{"compound": "Fe6GaIn", "space_group": "P4/mmm", "method": "HSE12s", "remark": "doubtful: it relaxed to a cell whose proportions differ from the given one's by over 8%", "magnetic moment per atom [Bohr magnetons per atom]": 2.25}
{"compound": "Mn6FeGaO2", "space_group": "Fm-3m", "system": "on the lattice of Mn6FeGaN2", "method": "DFT (PBEsol)", "magnetic moment per atom [Bohr magnetons per atom]": 0.10}
{"compound": "Ta3VCrN5", "space_group": "R3m", "method": "HSE06 hybrid DFT", "magnetic moment per atom [Bohr magnetons per atom]": 0.44}
{"compound": "VHg", "space_group": "P21/m", "system": "on the lattice of VAu", "method": "r2SCAN meta-GGA", "magnetic moment per atom [Bohr magnetons per atom]": 0.17}
{"compound": "FeCo3Si2", "space_group": "C2/m", "system": "at 10 GPa", "method": "r2SCAN meta-GGA", "magnetic moment per atom [Bohr magnetons per atom]": 0.92}
{"compound": "LaMn2Al5", "space_group": "I4/mmm", "system": "in the unit cell of HfMn2Al5", "method": "r2SCAN meta-GGA", "magnetic moment per atom [Bohr magnetons per atom]": 0.00}
{"compound": "MnPd5Si", "space_group": "P4/mmm", "system": "+2.4% (001) biaxial strain", "method": "DFT (PBEsol)", "magnetic moment per atom [Bohr magnetons per atom]": 0.58}
{"compound": "Fe2CoMn3", "space_group": "P2/m", "system": "12 GPa", "method": "HSE06 hybrid DFT", "magnetic moment per atom [Bohr magnetons per atom]": 0.00}
{"compound": "gamma′-TiCo3", "method": "DFT-LDA", "magnetic moment per atom [Bohr magnetons per atom]": 0.00}
{"compound": "Sn2Cr3Te8", "space_group": "C2/m", "method": "WC", "magnetic moment per atom [Bohr magnetons per atom]": 0.61}
{"compound": "ScMnNS", "space_group": "P4/mmm", "method": "r2SCAN+SOC", "magnetic moment per atom [Bohr magnetons per atom]": 1.13}
{"compound": "Sr2NiTeO6", "space_group": "I4/m", "method": "LDA+U", "remark": "not the ground state", "magnetic moment per atom [Bohr magnetons per atom]": 0.20}
{"compound": "Fe2Co5Ni", "space_group": "I4/mmm", "system": "-1% uniaxial strain parallel to [001]", "method": "DFT-LDA", "magnetic moment per atom [Bohr magnetons per atom]": 1.53}
{"compound": "BaAg2CuF8", "space_group": "I-4", "method": "vdW-DF-C09", "remark": "doubtful: the run may have ended in a false, metastable or unconverged electronic or spin state", "magnetic moment per atom [Bohr magnetons per atom]": 0.00}
{"compound": "MnCo2Ge", "space_group": "Fm-3m", "system": "+0.8% (001) biaxial strain", "method": "r2SCAN meta-GGA", "magnetic moment per atom [Bohr magnetons per atom]": 1.26, "observed": "unstrained MnCo2Ge (Fm-3m): saturation moment per atom = 1.27 μB (low temperature compared to Tc, SQUID magnetometry)"}
{"compound": "Cr3Te2Se2", "space_group": "C2/m", "method": "r2SCAN+rVV10", "magnetic moment per atom [Bohr magnetons per atom]": 1.43}